Computed values

Ni(acac)2 adsorbed on Al/Ni-terminated NiAl(110) precovered with 3.0 C2H5 per nm², 1.64 nm² cell, acac: acetylacetonate by rev-vdW-DF2 -> nearest-neighbor distance from adsorbate Ni to surface Ni 2.56 Å, shortest adsorbate-to-substrate Ni–Al bond distance 2.71 Å, shortest adsorbate-to-substrate O–Al bond distance 1.89 Å, longest intra-adsorbate C-C bond length 1.51 Å, largest Ni-O bond length inside the adsorbate 2.06 Å, largest C-O bond length inside the adsorbate 1.32 Å